First-principles data

Within DFT (r2SCAN), MgAl2GeN4 in #6 is found to have a lattice constant a of 5.068 angstrom, a lattice constant b of 3.130 angstrom and a unit cell dimension c of 5.571 angstrom.
Cu on the Au site (CuAu) (site 1 of 2) in YAu3 in #59 (site fraction 1/24) was studied in DFT (r2SCAN), where its lattice constant a equals 4.999 angstrom, its lattice constant b equals 6.189 angstrom, its unit cell dimension c equals 5.094 angstrom, its doped-site bond distance d_avg, averaged over the 12 nearest neighbours equals 2.984 angstrom and its per-atom volume change ΔV/V_0 equals -0.680 %.
S substituting for P in HfZrAsP in P-6m2 (1 in 8) was studied in DFT (r2SCAN), where its lattice constant a equals 3.738 angstrom, its unit cell dimension c equals 12.59 angstrom, its doped-site bond distance d_avg, averaged over the 6 nearest neighbours equals 2.595 angstrom and its per-atom volume change ΔV/V_0 equals -0.248 %.
Ni on the Rh site (NiRh) in cubic Laves phase LaRh2 (site fraction 1/16) was studied in DFT (r2SCAN), where its lattice constant a equals 7.630 angstrom, its doped-site bond distance d_avg, averaged over the 6 nearest neighbours equals 2.629 angstrom and its per-atom volume change ΔV/V_0 equals -0.861 %.
Within r2SCAN+rVV10, CaGe2P2 in #166 is found to have a lattice constant a of 3.811 angstrom and a unit cell dimension c of 24.35 angstrom.
HfNi2As2 in #164 was studied in DFT (r2SCAN), where its lattice constant a equals 3.935 angstrom and its unit cell dimension c equals 5.898 angstrom.
MgGe2O5 in C2/c was studied in hybrid DFT (HSE06), where its lattice constant a equals 7.178 angstrom, its lattice constant b equals 8.162 angstrom, its unit cell dimension c equals 6.967 angstrom, its density equals 4.627 g/cm^3, its nearest-neighbor distance averaged over all atoms equals 1.793 angstrom and its interaxial angle β in the conventional cell equals 118.6 degrees.
Within r2SCAN+D3(BJ), In6Te2Se3S in P3m1 is found to have a lattice constant a of 4.100 angstrom and a unit cell dimension c of 25.54 angstrom.